With r2SCAN meta-GGA, we obtain for barium protactinium oxide (Ba$_2$Pa$_2$O$_7$) (Imma, #74) a calculated least direct gap with spin-orbit coupling of 3.05 eV.

Calculations on YZrW$_4$ intermetallic (F-43m, #216) with r2SCAN meta-GGA yield a states at Fermi level with spin-orbit coupling of 0.69 per eV per atom and a cohesive energy with spin-orbit coupling of 6.61 eV/atom.

With r2SCAN meta-GGA, we obtain for sodium osmium oxide (Na$_2$Os$_2$O$_7$) (Imma, #74) a nearest neighbours (Os–O) of 1.78 Å and a nearest neighbours (Na–O) of 2.27 Å.

Calculations on MnCsPO$_3$F$_3$ (P2$_1$, #4) with r2SCAN+U yield a gap slope with pressure of -31.9 meV/GPa, a calculated gap slope with log volume of 1.01 eV, a calculated least direct gap slope with log volume of 0.99 eV, a log moment slope with log volume of 0.05 and a hydrostatic bulk modulus of 31.7 GPa.

With r2SCAN meta-GGA, we obtain for lanthanum rhodium oxide (La$_4$Rh$_6$O$_{19}$) (I23, #197) a site moments (Rh) of 0.65 μB.

With r2SCAN meta-GGA, we obtain for europium gold arsenide (EuAuAs) (P6$_3$/mmc, #194) a log moment slope with log volume of 0.03 and a hydrostatic bulk modulus of 62.4 GPa.

Calculations on rubidium lithium copper chloride (Rb$_2$LiCuCl$_6$) (Fm-3m, #225) with r2SCAN meta-GGA yield an electron effective mass of 1.80 electron masses.

With r2SCAN meta-GGA, we obtain for W4Mo5Cr (P4/mmm) a mean Bader basin volume (W) of 16.4 Å³, a mean Bader basin volume (Mo) of 15.2 Å³ and a mean Bader basin volume (Cr) of 11.9 Å³.